DFT results

Q: What does GGA-PBEsol give for orthorhombic Fe5Ga (#65)?
A: The net magnetic moment is 1.78 μB/atom.

Q: What does HSE give for orthorhombic CrO4W (#71)?
A: The net magnetic moment is 0.00 μB/atom.

Task: estimate the HISS result for D019 InNi3 (-2.4% uniaxial strain along [1-100]) (remark: doubtful: the cell isn't fully relaxed).
Answer: net magnetic moment 0.69 μB/atom

Task: estimate the r²SCAN result for monoclinic Br2CoF2Ni (#6).
Answer: net magnetic moment 0.83 μB/atom

Q: What does HSE give for cubic FeNi7 (#225)?
A: The net magnetic moment is 1.20 μB/atom.

Task: estimate the HSE result for Na2AuCoO4 (Cm) (+1.5% biaxial strain in the (100) plane, other dimensions held).
Answer: net magnetic moment 0.00 μB/atom

Task: estimate the HSE result for tetragonal ordered Cd0.5Zn0.5CuO2 (#111).
Answer: net magnetic moment 0.25 μB/atom

Task: estimate the GGA-PBEsol result for trigonal IrO6RhSr (#149).
Answer: net magnetic moment 0.16 μB/atom